DFT results

PBEsol gives Hg2MgZn7Se2Te8 in Cm a density of 6.010 g/cm³, a mean distance to the nearest neighbour of 2.605 Å, a lattice constant a of 35.37 Å, a lattice constant b of 4.322 Å, a lattice constant c of 7.472 Å and a β of the conventional cell of 94.10 °. HSE06 predicts that monoclinic ordered Cs0.6Rb0.4I in C2/m, #12 has a shortest distance between two atoms of 3.757 Å. SevenNet-l3i5+D3(BJ) (machine-learned potential) predicts that a sheet of Mo2S3Te in C2/m (2 layers) has a cleavage energy of 0.47 J/m2. HSE06 predicts that Bi replacing Ge (5-fold site) in tetragonal BaPtGe3 in I4mm, #107 (on 1 of 15 sublattice sites) has a density of states within about 0.4 eV of the Fermi level of 0.286 states/eV per atom. AM05 predicts that Zn substituting for Al (site 2 of 4) in Al7P2As5 in I-4m2 (1 in 14) (remark: doubtful: it includes the strain energy of another functional's geometry) has a substitution energy of 1.50 eV. r2SCAN predicts that Sb substituting for P (next to 2 P) in HgP2 in P43212 (1 in 32) has a substitution energy of 0.61 eV. r2SCAN gives Cd replacing Al in tetragonal Rh3Al in P4/mbm, #127 (on 1 of 8 sublattice sites) a lattice constant a of 5.207 Å, a lattice constant c of 4.091 Å, a mean distance from the doped site to its 8 nearest neighbours of 2.657 Å and a change in volume per atom of 1.395 %. rev-vdW-DF2 gives a neutral S vacancy defect in trigonal Mo2SSe2Te in P3m1, #156 (supercell size: 24 atoms, reference: pure elements) a formation energy of 3.65 eV. OFR2 gives HgMgSe2 in I-42d a formation energy of -0.75 eV/atom. HSE06 predicts that a tetragonal ScFe4Si2(001) slab in P42/mnm, #136 (film thickness 3.7 Å) has a density of states within about 0.2 eV of the Fermi level of 0.339 states/eV per atom, a spin polarisation near the Fermi level of -98.90 % and a largest spin moment on one atom of 3.148 μB. PBEsol gives a tetragonal PdNi4Cu4(100) slab in I4/mmm, #139 (film thickness 7.6 Å) a density of states within about 0.2 eV of the Fermi level of 1.153 states/eV per atom, a spin polarisation near the Fermi level of -67.82 % and a largest spin moment on one atom of 0.666 μB. HSE03 predicts that a rhombohedral AgInSe2(11-20) slab in R3m, #160 (film thickness 4.3 Å) (remark: doubtful: this k-mesh is coarse for a metal) has an electron affinity of 3.80 eV.